{"compound": "Ca2La6CoRu intermetallic", "space_group": "Fm-3m", "method": "r²SCAN", "remark": "elastically unstable", "elastic constant (C11) [GPa]": 23.3, "elastic constant (C12) [GPa]": 38.3}
{"compound": "MnNiPtIn", "space_group": "F-43m", "method": "r²SCAN", "remark": "elastically unstable", "elastic constant (C11) [GPa]": 118, "elastic constant (C12) [GPa]": 171, "elastic constant (C44) [GPa]": 76.4}
{"compound": "LaNi2Pt3 intermetallic", "space_group": "P6/mmm", "method": "r²SCAN", "elastic constant (C12) [GPa]": 130}
{"compound": "Ca2Ir5Si4", "space_group": "Fmmm", "method": "r²SCAN", "elastic constant (C66) [GPa]": 58.2}
{"compound": "Ba2Zn3Ga4Sn intermetallic", "space_group": "P-4m2", "method": "r²SCAN", "elastic constant (C44) [GPa]": 26.7}
{"compound": "SrFeRhP2 (strontium iron rhodium phosphide)", "space_group": "I-4m2", "method": "r²SCAN", "elastic constant (C66) [GPa]": 32.0}
{"compound": "Ca2RuCu3Ge4 (calcium ruthenium copper germanide)", "space_group": "P-4m2", "method": "r²SCAN", "elastic constant (C11) [GPa]": 141, "elastic constant (C12) [GPa]": 52.8, "elastic constant (C44) [GPa]": 46.5}
{"compound": "CuP2S6", "space_group": "C2/c", "method": "r²SCAN", "elastic constant (C46) [GPa]": 0.5}
{"compound": "Ca5Sn3O", "space_group": "I4/mcm", "method": "r²SCAN", "elastic constant (C66) [GPa]": 23.2}
{"compound": "Ca2Zn4GaGe3 (calcium zinc gallium germanide)", "space_group": "P-4m2", "method": "r²SCAN", "elastic constant (C12) [GPa]": 47.1, "elastic constant (C44) [GPa]": 17.6}
{"compound": "CoMn2RuN4", "space_group": "P1", "method": "r²SCAN", "elastic constant (C24) [GPa]": 4.3, "elastic constant (C26) [GPa]": -3.9, "elastic constant (C34) [GPa]": -4.3}
{"compound": "Ti2FeCo3", "space_group": "R-3m", "method": "r²SCAN", "elastic constant (C14) [GPa]": 34.5}
{"compound": "Mg4Au5Sb", "space_group": "P4/mmm", "method": "r²SCAN", "elastic constant (C44) [GPa]": 26.1}
{"compound": "CoO7P2", "space_group": "P2_1", "method": "r2SCAN+U", "elastic constant (C44) [GPa]": 83.8, "elastic constant (C55) [GPa]": 44.3, "elastic constant (C66) [GPa]": 68.5, "elastic constant (C15) [GPa]": -18.8, "elastic constant (C25) [GPa]": -28.3, "elastic constant (C35) [GPa]": -13.8}
{"compound": "V3Cr5 intermetallic", "space_group": "Cmmm", "method": "r²SCAN", "elastic constant (C44) [GPa]": 79.0, "elastic constant (C55) [GPa]": 53.6}
{"compound": "Ti3MoCo2 intermetallic", "space_group": "P4/mmm", "method": "r²SCAN", "elastic constant (C44) [GPa]": 50.7}
{"compound": "Fe3Co intermetallic", "space_group": "P2/m", "method": "r²SCAN", "elastic constant (C15) [GPa]": 9.5}
{"compound": "MnZr2TiS6 (manganese zirconium titanium sulfide)", "space_group": "R3", "method": "r²SCAN", "elastic constant (C44) [GPa]": 44.6, "elastic constant (C14) [GPa]": -6.3}
{"compound": "CSc5Se4", "space_group": "I4/m", "method": "r²SCAN", "elastic constant (C16) [GPa]": 2.7}
{"compound": "MnCo2ZnC", "space_group": "P4/mmm", "method": "r²SCAN", "elastic constant (C66) [GPa]": 57.5}
{"compound": "La2RhIr3P4", "space_group": "P-4m2", "method": "r²SCAN", "elastic constant (C66) [GPa]": 70.2}
{"compound": "Mn2NiSn3 intermetallic", "space_group": "Cmmm", "method": "r²SCAN", "elastic constant (C11) [GPa]": 119}
{"compound": "MgIn5Te8 (magnesium indium telluride)", "space_group": "C2", "method": "r2SCAN+rVV10", "elastic constant (C46) [GPa]": 0.8}
{"compound": "La3IrAs (lanthanum iridium arsenide)", "space_group": "Cmcm", "method": "r2SCAN+rVV10", "elastic constant (C66) [GPa]": 19.8}
{"compound": "Ba2Sn2Ge (barium tin germanide)", "space_group": "C2/m", "method": "r²SCAN", "elastic constant (C44) [GPa]": 11.8, "elastic constant (C66) [GPa]": 6.6, "elastic constant (C25) [GPa]": 3.5}
{"compound": "RhBi3Te", "space_group": "P21/m", "method": "r2SCAN+rVV10", "elastic constant (C25) [GPa]": 1.1}
{"compound": "RhTiRuSe4 (rhodium titanium ruthenium selenide)", "space_group": "Cm", "method": "r²SCAN", "elastic constant (C46) [GPa]": 3.5}
{"compound": "Mg2MnTi2S6 (magnesium manganese titanium sulfide)", "space_group": "C2/m", "method": "r²SCAN", "elastic constant (C66) [GPa]": 47.2, "elastic constant (C15) [GPa]": -7.3, "elastic constant (C25) [GPa]": 7.4, "elastic constant (C35) [GPa]": -0.7}
{"compound": "Ti4FeRh intermetallic", "space_group": "P4/mmm", "method": "r²SCAN", "elastic constant (C12) [GPa]": 56.9}
{"compound": "BaNiPdGe2 (barium nickel palladium germanide)", "space_group": "I-4m2", "method": "r²SCAN", "elastic constant (C44) [GPa]": 14.3}
{"compound": "CaInO8P2", "space_group": "C2/m", "method": "r²SCAN", "elastic constant (C44) [GPa]": 38.7, "elastic constant (C35) [GPa]": -0.2}
{"compound": "BaMoO8P2", "space_group": "P-3", "method": "r2SCAN+U", "elastic constant (C15) [GPa]": -0.7}